First-principles data

hybrid DFT (HSE06) predicts that Sr2CdBi2 (space group Cmc21) (on the lattice of Sr2MgBi2) has a computed minimum direct energy gap of 0.480 eV.